Crystal  Method  Adatom–Se bond length (shortest) at the most stable site [Å]  Height h at the preferred adsorption site, above the top atom of the clean surface [Å]  Bader partial charge at the energetically preferred site [e]  abs(m$_{s}$) of the adatom from Hirshfeld partitioning, lowest-energy adsorption site [μB]
single Pb adatom supported on a MoSe$_{2}$ monolayer sheet  r2SCAN+rVV10  2.75  2.71  0.25  1.39
one Cu adatom on monolayer WSe$_{2}$ stretched biaxially by 1.5%  r2SCAN+rVV10  2.36  1.29  0.23  0.39